{"compound": "Ti3W3Al2C4", "space_group": "P3m1, No. 156", "system": "V_C^× defect (site 4 of 4), 48-atom cell", "method": "r2SCAN+SOC", "near-Fermi-level density of states (DOS, window half-width ≈ 0.4 eV) [states/eV per atom]": 0.480}